We ran HSE06 on r2SCAN+rVV10 geometries on orthorhombic antipolar HfO₂ (space group No. 61, Pbca) containing barium on 6.25% of its cation sites and charge-balancing oxygen vacancies on 3.12% of its O sites (epitaxial constraint: polar phase (111), biaxial strain 0%, orientation of lowest energy for this phase, 1 SQS, Hf₃₀Ba₂O₆₂) (remark: not checked against measurements) and found that its shift of the highest occupied level from its position in the polar Pca2_1 film, using anion alignment is -0.10 eV and its CBM position referenced to the CBM of the polar Pca21 film, using anion alignment is 0.20 eV. We ran rev-vdW-DF2 on bond scission AlCl₃* → AlCl₂* + Cl* on Al/Ni-terminated NiAl(110) bearing 2.4 coadsorbed dimethylaminopropoxide (dmap) per nm² (1.64 nm² cell, dmap: 1-dimethylamino-2-propoxide) (remark: the layer has a lower arrangement that the search missed; the saddle has no imaginary mode on a rigid slab; the layer rearranges into a higher form than its reference, and a lower one may exist) and found that its d_TS(Al-Cl), breaking bond is 2.98 angstrom, its q_Bader(ads) at the TS is -0.18 e and its zero-point energy correction to the forward activation energy is -0.01 eV. When the gas-phase dissociative ionization e⁻ + Mg(EtCp)F → MgF⁺ + EtCp + 2 e⁻ is calculated with ωB97M-V//ωB97X-D3(BJ) (remark: not checked against measurements), the thermochemical threshold at 0 K is 11.25 eV. We ran rev-vdW-DF2//r2SCAN+rVV10 on a neutral N atom on Ge's site in clean adatom-covered Ge(111)-(2×2) surface (in-plane supercell area 1.66 nm²) (remark: r2SCAN+rVV10 missed its lab check; includes a rearrangement of the surface; may include the trapping of the dopant's carrier) and found that its E_seg (layer 6 → adatom site), negative if favorable is 0.23 eV, its E_seg, 6th atomic layer → surface-layer site below an adatom, negative if favorable is -0.48 eV and its energy change on moving the atom from the sixth layer to the second layer is -0.67 eV.